Simulation summary

compound; symmetry; case; functional; result
MgHf3S6; #12; wavelength: 633, thickness: 10; GGA-PBEsol; "difference in reflectivity between polarization directions at a wavelength of 633 nm 8 points; ⟨σ_abs⟩/V over the 400–700 nm band for a small sphere in H₂O 10.5 μm² per μm³; ⟨σ_abs⟩/V over the 700–1350 nm band for a small sphere in H₂O 15.4 μm² per μm³; imaginary part of the interband dielectric function averaged over 800–2500 nm 0.5"
GaSCl; #58; -; vdW-DF3-opt2; theoretical VBM–CBM gap 2.74 eV